DFT results

Within r2SCAN meta-GGA, Tm2GaGe (P2_1/m, #11) is found to have an atomic volume of 22.0 Å³ per atom.